DFT results

compound; symmetry; functional; net magnetization [Bohr magnetons per atom]
HgFeAl4Se8; F-43m; r²SCAN; 0.29